{"formula": "low-density amorphous InGaZnO4 (5.53 g/cm³)", "case": "O atom (of a hydroxyl; neighbours Ga at 1.87 Å (which has 4 O), In at 2.22 Å (6 O); H at 0.980 Å; 0.98 Å from the defect) at interstitial H (charge +1; as a hydroxyl; nearest metals Ga at 2.4 Å, In at 2.7 Å, Ga at 2.8 Å, Zn at 2.9 Å and Ga at 2.9 Å)", "xc": "LAK ΔSCF on r2SCAN geometries", "remark": "a learned potential made the glass; without the cell's charged background, about 0.2 eV higher per unit of positive charge", "XPS chemical shift ΔEb of the O 1s level relative to its mean in the defect-free film [eV]": 1.89}